Computed values

NH2/NH-terminated a-Si3N4, reconstructed, then dosed with HCl at 6.9 nm⁻², recoil ejection of SiCl2 from the surface, single trajectory, 28.07 eV kick to the whole SiCl2 group along the outward normal (2 Si-N surface bonds, Si 4.09 Å below the topmost atom), 1.16 nm² cell at 0 K, fragment taken as the kicked atoms with the ligands they carried, less any lost on the way by r²SCAN molecular dynamics (remark: a learned potential made the glass) -> rise of the departing fragment at 61.04 fs 3.55 Å, rise of the departing fragment at 71.54 fs 4.03 Å, rise of the departing fragment at 83.54 fs 4.54 Å, rise of the departing fragment at 104.54 fs 5.05 Å, rise of the departing fragment at 118.04 fs 5.52 Å
diamond cubic Si in Fd-3m, Zn on Si's site next to interstitial Cr, charge 0, spin 2, about Cs symmetry, nucleus: Si with 4 Si at 2.33 to 2.36 Å, 4.88 Å from the atom with the most spin by HSE (remark: the isotropic part lacks core polarization) -> ²⁹Si isotropic hf coupling (Axx + Ayy + Azz)/3 -9.28 MHz, axial component b of the ²⁹Si hyperfine tensor (A∥ = a + 2b) -0.74 MHz
wurtzite GaN in P63mc, B on Ga's site next to Mn on Ga's site, in its lowest form at each charge by HSE (remark: not checked against measurements) -> formation energy change ΔE_form at the VBM for defect charge +1 and a -1.5% hydrostatic change in cell volume -265 meV, formation energy change ΔE_form at the VBM for defect charge +1 and a +1.5% hydrostatic change in cell volume 253 meV, change in defect formation energy at -2% biaxial strain in the (001) plane for charge state +1, with the Fermi level at the VBM -414 meV, change in defect formation energy at +2% biaxial strain in the (001) plane for charge state +1, with the Fermi level at the VBM 488 meV, change in defect formation energy at -1% strain under uniaxial stress along [100] for charge state +1, most favorable orientation, Fermi level at the VBM -64 meV, change in defect formation energy at +1% strain under uniaxial stress along [100] for charge state +1, most favorable orientation, Fermi level at the VBM 56 meV
reaction Cu(hfac)(cod)* → Cu(cyclo[CCH2CH2CHCHCH2CH2CH])(hfac)* + H* on Al-terminated θ-CuAl2(001) precovered with 13.7 H per nm², 1.83 nm² cell, cod: 1,5-cyclooctadiene, hfac: hexafluoroacetylacetonate by optB88-vdW//rev-vdW-DF2 (remark: the same calculation in rev-vdW-DF2 missed its lab check on clean surfaces' barriers; the barrier may be too high, as the path starts above the reactants' lowest state; the surface itself rearranges; the layer rearranges into a higher form than its reference, and a lower one may exist; may include a further rebuilding of the surface; a lower path, on which other bonds change too, may exist; it binds differently on the clean surface) -> transition-state energy relative to that on the clean surface, both referenced to the gas phase 1.20 eV
the reaction CH3NHCH2* → CH3NHCH* + H* on Co/Si-terminated CoSi2(110) by harmonic transition-state theory on RPBE//rev-vdW-DF2 (remark: the barrier may be too low, as DFT didn't follow the whole path) -> decadic logarithm of the forward rate coefficient in s⁻¹ at 200 °C 1.6, decadic logarithm of the forward rate coefficient in s⁻¹ at 300 °C 3.7, decadic logarithm of the forward rate coefficient in s⁻¹ at 400 °C 5.1, log10 of the site-normalized backward rate constant in s⁻¹ at unit coverages, 300 °C 5.4
V_Si defect in the near-interface region of SiO2-on-Si0.5Ge0.5(001) with Si0.5Ge0.5 pseudomorphically strained to Si, 0.9 Å into the Si0.5Ge0.5 from interface 1, at a site bonded to 1 Ge + 2 O + 1 Si, Fermi level at the VBM of Si0.5Ge0.5, against Si by HISS (remark: one site in one model; the defect moves or rebonds away from this site; not converged with the cell's size; not checked against measurements) -> E_form(q = 0) 1.13 eV
a free-standing (112) film of 8 cation layers cut from tetragonal (P42/nmc) HfO2, indexed on a 3.6 × 3.6 × 5.2 Å cell, with 1 NH3 taken up on each face per 36 Å² cell by r²SCAN+rVV10 (remark: not checked against measurements; it may have no barrier to the lower form; sensitive to the arrangement of H; only metastable) -> effective coordination number (ECN) in cation layer 7, counting from the face with higher E_vac 6.1, effective coordination number (ECN) in cation layer 8, counting from the face with higher E_vac 5.7
*CH3CH2I → *CH2CH2I + *H on Rh(111) predosed with fluorine to 9.9 atoms nm⁻², in-plane cell area 1.01 nm² by optB88-vdW//rev-vdW-DF2 (remark: not checked against measurements) -> surface reaction energy ΔE, each adsorbate in its own cell 0.59 eV